Crystal & Space group & System & Theory & Theoretical smallest direct gap [eV] & lab value \\
\hline
rock-salt zinc(II) oxide & - & +1.5% uniaxial deformation along [001], cell otherwise fixed & QSGW & 4.675 & unstrained ZnO (hexagonal, P63mc): band gap = 3.3 eV \\
Ba$_3$SrNb$_2$O$_9$ & P$\bar{3}$m1, no. 164 & +2% [11$\bar{2}$0] uniaxial strain & evGW0@r2SCAN & 4.865 & - \\